Simulation summary

Crystal & Space group & System & Theory & Result \\
\hline
HfZr2SiO8 & I-42m & at 15 GPa & r2SCAN & lowest optical phonon frequency at Γ (imaginary shown as negative) 141.2 cm-1; average high-frequency dielectric constant 4.512; n_avg (long-wavelength limit, mean over directions) 2.124; ne − no -0.066 \\
Zn₂Mg₂S₃Te & Amm2 & at 3 GPa & HSE06 & computed minimum direct band gap 2.062 eV \\
MoZrTi₆C₄ & R3m & - & SevenNet-l3i5 (machine-learned potential) & lowest optical phonon frequency at Γ (imaginary shown as negative) 170.6 cm-1 \\
SnGa₂CdAs₄ & I4̄2m & - & PET-MAD-S 1.6 (machine-learned potential) & enthalpy of formation -0.30 eV per atom \\